an O vacancy with added F near the interface of amorphous Al2O3 on amorphous SiO2, 5.2 Å into the amorphous Al2O3 from interface 1 | HSE06 (remark: one site in one model) | net magnetic moment (spin only) in charge state +1: 0.00 μB | length of the shortest bond formed by the F atom, with Al, charge state +1: 1.925 Å | net atomic charge on the F atom from IAO population analysis, charge state +1: -0.50 e